Simulation summary

Task: estimate the PET-MAD-S 1.6 (machine-learned potential) result for V<sub>4</sub>SiSnC<sub>2</sub> (space group P-6m2, hexagonal).
Answer: formation energy per atom -0.50 eV per atom

Task: estimate the PET-OMat-S (machine-learned potential) result for Zn<sub>2</sub>GeSiN<sub>4</sub> (space group I-42m, tetragonal).
Answer: formation energy per atom -0.48 eV per atom